1. rutile GeO2 [P42/mnm], interstitial H, charge +1, no free-carrier scattering, 1e20 defects/cm³: PBEsol (partly with r2SCAN force constants) + T-matrix and Boltzmann transport (remark: the same calculation in r2SCAN missed its lab check on dopants that give free carriers; the defect's scattering is probably a little low) defect contribution to the mean phonon scattering rate at 1.5 THz 0.17 ns⁻¹, defect contribution to the mean phonon scattering rate at 2 THz 0.47 ns⁻¹, defect contribution to the mean phonon scattering rate at 3 THz 2.4 ns⁻¹, defect contribution to the mean phonon scattering rate at 4 THz 11 ns⁻¹, defect contribution to the mean phonon scattering rate at 6 THz 32 ns⁻¹, defect contribution to the mean phonon scattering rate at 8 THz 30 ns⁻¹
2. GaSb, Sb-site H (HSb), q = 0, H displaced into an interstitial–vacancy-like geometry, n_def = 1 × 10²⁰ cm⁻³: PBEsol (partly with r2SCAN force constants) + T-matrix and Boltzmann transport (remark: the same calculation in r2SCAN missed its lab check; from a small supercell, whose images affect the defect strongly; the host's gap nearly or wholly closes in this functional; rough, as an atom is too loosely held to be harmonic) defect contribution to the mean phonon scattering rate at 0.5 THz 2.7 ns⁻¹, defect contribution to the mean phonon scattering rate at 1 THz 110 ns⁻¹, defect contribution to the mean phonon scattering rate at 1.5 THz 89 ns⁻¹, defect contribution to the mean phonon scattering rate at 2 THz 110 ns⁻¹, defect contribution to the mean phonon scattering rate at 3 THz 160 ns⁻¹
3. GaN, As at an interstitial site (As_{i}), 1E20 defects/cc, defect charge +3, free-carrier scattering off: HSE06 (partly with r2SCAN force constants) + T-matrix and Boltzmann transport (remark: the same calculation in r2SCAN missed its lab check on dopants that give free carriers; the defect's scattering is probably a little low) defect contribution to the mean phonon scattering rate at 1 THz 0.18 ns⁻¹, defect contribution to the mean phonon scattering rate at 1.5 THz 1.2 ns⁻¹, defect contribution to the mean phonon scattering rate at 2 THz 7.2 ns⁻¹, defect contribution to the mean phonon scattering rate at 3 THz 120 ns⁻¹, defect contribution to the mean phonon scattering rate at 4 THz 150 ns⁻¹, defect contribution to the mean phonon scattering rate at 6 THz 150 ns⁻¹
4. ZnInGaO4 [R3m], F on O's site, ordered model, (1 Ga + 3 Zn)-coordinated O site, charge +1, no free-carrier scattering, 1e20 defects/cm³: HSE06 (partly with r2SCAN force constants) + T-matrix and Boltzmann transport (remark: the same calculation in r2SCAN missed its lab check on dopants that give free carriers; the defect's scattering is probably a little low; the real, disordered material conducts heat much less well) defect contribution to the mean phonon scattering rate at 0.5 THz 0.011 ns⁻¹, defect contribution to the mean phonon scattering rate at 1 THz 0.28 ns⁻¹
5. β-Ga2O3 [No. 12], Fe at an interstitial site (Fe_{i}), charge state +3, 5 unpaired electrons, free-carrier scattering neglected, defect concentration 1 × 10²⁰ cm⁻³: PBEsol (partly with r2SCAN force constants) + T-matrix and Boltzmann transport (remark: the same calculation in r2SCAN missed its lab check on dopants that give free carriers; the defect's scattering is probably a little low; leaves out scattering by the defect's spin or reorientation; rough, as a distortion around the defect is nearly unstable) defect contribution to the mean phonon scattering rate at 1.5 THz 34 ns⁻¹, defect contribution to the mean phonon scattering rate at 2 THz 210 ns⁻¹, defect contribution to the mean phonon scattering rate at 3 THz 200 ns⁻¹, defect contribution to the mean phonon scattering rate at 4 THz 160 ns⁻¹, defect contribution to the mean phonon scattering rate at 6 THz 200 ns⁻¹
6. MgO [Fm-3m], Cu on Mg's site, neutral, 1 unpaired electron, 1e20 defects/cm³: r2SCAN + T-matrix and Boltzmann transport (remark: this method missed its lab check; leaves out scattering by the defect's spin or reorientation) defect contribution to the mean phonon scattering rate at 2 THz 5.0 ns⁻¹, defect contribution to the mean phonon scattering rate at 3 THz 34 ns⁻¹, defect contribution to the mean phonon scattering rate at 4 THz 110 ns⁻¹, defect contribution to the mean phonon scattering rate at 6 THz 220 ns⁻¹, defect contribution to the mean phonon scattering rate at 8 THz 60 ns⁻¹, defect contribution to the mean phonon scattering rate at 12 THz 58 ns⁻¹
7. 3C-SiC, Mn at an interstitial site (Mn_{i}), 1E20 defects/cc, defect charge +1, free-carrier scattering off: r2SCAN + T-matrix and Boltzmann transport (remark: this method missed its lab check on dopants that give free carriers; the defect's scattering is probably a little low) defect contribution to the mean phonon scattering rate at 2 THz 0.31 ns⁻¹, defect contribution to the mean phonon scattering rate at 3 THz 1.8 ns⁻¹, defect contribution to the mean phonon scattering rate at 4 THz 6.3 ns⁻¹, defect contribution to the mean phonon scattering rate at 6 THz 36 ns⁻¹, defect contribution to the mean phonon scattering rate at 8 THz 110 ns⁻¹, defect contribution to the mean phonon scattering rate at 12 THz 120 ns⁻¹
8. monoclinic ZrO2, Zr-site Ga (GaZr), 1E20 defects/cc, defect charge -1, free-carrier scattering off: HSE06 (partly with r2SCAN force constants) + T-matrix and Boltzmann transport (remark: the same calculation in r2SCAN missed its lab check on dopants that give free carriers; the defect's scattering is probably a little low; the host's anharmonic force constants fit less well than usual) defect contribution to the mean phonon scattering rate at 1.5 THz 2.3 ns⁻¹, defect contribution to the mean phonon scattering rate at 2 THz 9.5 ns⁻¹, defect contribution to the mean phonon scattering rate at 4 THz 85 ns⁻¹